With r²SCAN, we obtain for an O atom (of a hydroxyl; neighbours Ga at 1.87 Å (which has 4 O), Ga at 2.03 Å (5 O); H at 0.971 Å; 0.97 Å from the defect) at interstitial H (charge -1; as a hydroxyl; nearest metals Ga at 2.4 Å, Ga at 2.6 Å, Ga at 2.8 Å, Ga at 2.9 Å and Ga at 3.1 Å) in a-GaZnO (Ga:Zn = 2:1) (remark: such values missed their lab check; a learned potential made the glass; metals trap two of the electrons) a quadrupole coupling C_Q of ¹⁷O of -6.49 MHz and a field-gradient asymmetry η of 0.84.

With r²SCAN, we obtain for tetragonal (P42/nmc) Hf0.25Zr0.75O2 with Si on 6.25% of the cation sites (stress-free, one quasi-random Zr23Hf7Si2O64 cell) (remark: the same calculation in r2SCAN+rVV10 missed its lab check; a more distorted form of the stress-free polar phase is lower) an energy relative to the polar Pca21 phase of -33.6 meV per formula unit.

With r2SCAN+rVV10, we obtain for the removal of one surface atom as ZrCl4(g) on hydroxylated monoclinic ZrO2(001) with 7.5 μ-OH per nm², after adsorbing 5.6 HCl/nm² (1.07 nm² slab cell) (remark: not checked against measurements; a rebuilt layer, which a real surface needn't reach; an upper bound) a removal energy (at the easiest site found, with any ligands taken from the surface) of 5.41 eV.

With HSE06, we obtain for magnesium at the aluminum position adjacent to hydrogen at an interstitial site in θ-Al2O3 [C2/m] (charge +1, spin 1/2, on the Al site with 6 O at a mean 1.93 Å, about C1 symmetry, nucleus: O with 2 Al at 1.73 Å and 1 Mg at 1.94 Å, 2.82 Å from the atom with the most spin) (remark: HSE06, which gave the structure, may spread the hole too far) an isotropic ¹⁷O hyperfine coupling a of -4.78 MHz, an axial ¹⁷O hyperfine coupling b (A∥ = a + 2b) of -5.27 MHz, a quadrupole coupling eQVzz/h of ¹⁷O of 3.23 MHz, a field-gradient asymmetry η of 0.20, a net spin on the atom (in its Voronoi cell) of 0.028 electrons and a net s spin on the atom (in its PAW sphere) of 0.001 electrons.

Calculations on the etch step (*O)SiF3 + SF4(g) → *OSF3 + SiF4(g) (SF4 breaking the last Si-O back bond; once the site has reacted with 1 HF) on α-quartz SiO2(0001) with a silanol number of 9.7 OH/nm² (all geminal) (A_cell = 1.44 nm²) with HSE06-D3(BJ)//r2SCAN+rVV10 with a ωB97M-V cluster correction (remark: r2SCAN+rVV10 missed its lab check on barriers; the saddle may be that of another motion) yield an activation barrier (from an intermediate) of 1.81 eV, a transition-state energy (relative to the separated reactants) of 1.49 eV, a reverse barrier (from an intermediate) of 1.14 eV and an overall barrier (largest rise from any state to a later one, desorption included) of 1.81 eV.

Calculations on [Ce(C4H5O6)(H2O)6]2+ in water (square antiprismatic, doublet, ligand bound by 1 alcohol OH and 1 carboxyl O, protonated at alcohol O, carboxyl O and coordinated alcohol O; ligand, in any protonation state: L-tartrate) with ωB97M-V/SMD//B3LYP-D4 with no outer waters yield a HOMO energy of -9.096 eV, a LUMO energy (may be a diffuse state) of 0.243 eV, a continuum solvation energy of -1091.2 kJ/mol and a dipole moment (about the center of mass) of 26.98 D.

With rev-vdW-DF2, we obtain for atomic H adsorbed on Ni-terminated δ-Ni2Si(100) (axes b < a < c) precovered with 11.5 Si per nm² (1.05 nm² cell) (remark: this method missed its lab check on clean surfaces; the surface itself rearranges; the layer rearranges into a higher form than its reference, and a lower one may exist) a formation energy (against H2(g)) of -0.56 eV and a change in adsorption energy from the clean surface (positive if weaker) of -0.29 eV.

With HSE06, we obtain for the F dopant at the O site of amorphous In-Zn-O with cation ratio In:Zn = 1:3 (O site with nearest neighbors before doping at 1.95, 2.00, 2.03 Å (Zn) and 2.05 Å (In), E_C − E_F = 0, energies referred to ½F2 and ½O2) (remark: a learned potential made the glass; not checked against measurements; one site in one model; includes a lasting rearrangement of the glass) a formation energy (charge +1) of -1.17 eV.

With LAK on r2SCAN geometries, we obtain for an O atom (bonded to 4 In; 3.99 Å from the defect) at interstitial H (charge +1; as a hydroxyl; nearest metals Zn at 2.2 Å, In at 2.6 Å, In at 2.7 Å, In at 2.7 Å and In at 2.9 Å) in a-InZnO (In:Zn = 1:1) (remark: such values missed their lab check; a learned potential made the glass) a quadrupole coupling C_Q of ¹⁷O of 2.62 MHz.

Calculations on a slab model of the monoclinic HfO2 (-111) surface (P21/c, free-standing, 6 cation layers) (bare slab, 2 Y_Hf + 1 V_O per 44 Å² cell, Y in the topmost cation layer) with r2SCAN+rVV10 (remark: not checked against measurements) yield a mean effective coordination number of Y of 5.45, a mean bond length of Y of 2.253 Å, a mean Bader charge of Y of 2.24 e, a shortest distance from Y to Y of 3.48 Å, a shortest distance from Y to O vacancy of 2.12 Å and a mean change in the bond vectors far from the dopants of 0.01 Å.

With r²SCAN, we obtain for an In atom (bonded to 5 O; 3.96 Å from the defect) at an O vacancy (charge 0; the missing O was bonded to 3 In and 1 Zn; nearest metals In at 2.1 Å, Zn at 2.1 Å, In at 2.1 Å, In at 2.4 Å and In at 3.8 Å) in a-InZnO (In:Zn = 5:1) (remark: not checked against measurements; a learned potential made the glass; it may ionize in a larger cell; with the core hole its sign may differ) an initial-state In 1s binding-energy shift (relative to its element's mean in the defect-free film) of -0.26 eV and an initial-state In 1s binding-energy shift (relative to the same atom without the defect) of 0.12 eV.

Calculations on the reaction Si-O + NH3 → Si-NH2 + H-O of one molecule with one Si-O bond in a-Y2Si2O7 (for the bond with the lowest-energy transition state found) with rev-vdW-DF2 on r2SCAN+rVV10 geometries (remark: barely checked against measurements; a learned potential made the glass; probably about 0.2 eV too low, to judge by coupled cluster on molecules; the search is unsure in glasses with a metal; the attacked bond doesn't fully break; includes the molecule's move from another atom, where it may react more easily) yield an activation barrier (from the molecule's lowest state beside the bond) of 1.05 eV.